{"compound": "PbZnTe₂", "space_group": "P3m1, trigonal", "method": "LDA", "calculated bandgap energy [eV]": 0.00}
{"compound": "Cd2HfTiO6", "space_group": "R3", "system": "+2% biaxial strain in the (0001) plane, other dimensions held", "method": "GGA-PBEsol", "calculated bandgap energy [eV]": 2.23}